First-principles data

the (110) SrGeN2 surface in I-42d (4.0 Å thick layer) was studied in r2SCAN meta-GGA, where its surface energy per unit area equals 1.1 J m⁻².

Within HSE06 hybrid DFT, Fe2Sn13 in P-1 (remark: doubtful: it includes the strain energy of another functional's geometry) is found to have a formation enthalpy of 0.3 eV per atom.